DFT (r2SCAN) run on Ba3Cr2MoO9 in P63/mmc finished: modulus of elasticity in shear = 86 GPa, Young's modulus (Y) = 215 GPa
r²SCAN+U run on LiMo8O12(PO4)8 in P-1 finished: modulus of elasticity in shear = 33 GPa, Young's modulus (Y) = 82 GPa
r²SCAN+rVV10 run on BeGeP2 in I-42d finished: modulus of elasticity in shear = 71 GPa, Young's modulus (Y) = 170 GPa
DFT (r2SCAN) run on alpha-MnSe finished: modulus of elasticity in shear = 41 GPa, Young's modulus (Y) = 103 GPa
DFT (r2SCAN) run on Ba3Ti3O8 in C2/m finished: modulus of elasticity in shear = 89 GPa, Young's modulus (Y) = 222 GPa
DFT (r2SCAN) run on tetragonal Ti-Pd-Cu compound Ti₄PdCu in P4/mmm finished: modulus of elasticity in shear = 58 GPa, Young's modulus (Y) = 154 GPa
r²SCAN+rVV10 run on CaSnTe2 in R-3m finished: modulus of elasticity in shear = 26 GPa, Young's modulus (Y) = 65 GPa
DFT (r2SCAN) run on orthorhombic Ti-Mo-Co compound Ti₄MoCo in Amm2 finished: modulus of elasticity in shear = 64 GPa, Young's modulus (Y) = 167 GPa
DFT (r2SCAN) run on Cu7Si in Fm-3m finished: modulus of elasticity in shear = 56 GPa, Young's modulus (Y) = 151 GPa
r²SCAN+rVV10 run on BaCa2N2 in P-3m1 finished: modulus of elasticity in shear = 28 GPa, Young's modulus (Y) = 74 GPa
r²SCAN+rVV10 run on cubic CdZn₃Se₄ (cadmium zinc selenide) in P-43m finished: modulus of elasticity in shear = 24 GPa, Young's modulus (Y) = 64.5 GPa
r²SCAN+rVV10 run on orthorhombic SiS in Pnma finished: modulus of elasticity in shear = 30 GPa, Young's modulus (Y) = 67 GPa